Computed values

| crystal | case | functional | remark | isotropic hyperfine constant A<sub>iso</sub> of ¹¹⁵In [MHz] | principal hyperfine parameter A<sub>ii</sub> of ¹¹⁵In (smallest in magnitude) [MHz] | middle eigenvalue of the In-115 hyperfine matrix (ordered by magnitude) [MHz] | largest-magnitude principal value of the ¹¹⁵In hyperfine tensor [MHz] |
|---|---|---|---|---|---|---|---|
| amorphous In-Ga oxide (In:Ga = 1:1) | In atom (neighbours O at 2.06, 2.10, 2.16, 2.22 and 2.29 Å; nearest metal Ga at 2.84 Å; 2.72 Å from the defect) at an O vacancy holding one H (charge 0; as H on metal; the missing O was bonded to 3 In and 1 Ga; nearest metals Ga at 1.7 Å, In at 2.2 Å, In at 2.7 Å, In at 2.8 Å and Ga at 3.5 Å) | LAK on r2SCAN geometries | not checked against measurements; a learned potential made the glass; the isotropic part lacks core polarization; this form is never the stable one in HSE06 | 623 | 584 | 592 | 693 |